Calculated properties

Compound & Symmetry & Case & Functional & Result \\
\hline
Nb6CP2 & #12 & - & PBEsol & formation energy -0.80 eV per atom \\
HgBe3Te4 & #215 & - & HSE06 & mean electron effective mass 0.17 electron masses \\
PdCuSn4 & Fmmm & neutral Sn vacancy, 24-atom cell & PBEsol & density of states within about 0.4 eV of the Fermi level 0.431 states/eV per atom \\
NiUAs2 & #129 & neutral hydrogen in an interstitial position, 32-atom simulation cell & N12 & density of states within about 0.4 eV of the Fermi level 1.432 states/eV per atom; spin polarisation near the Fermi level 1.97 %; net spin moment of the cell 0.267 μB; largest spin moment on one atom 1.719 μB \\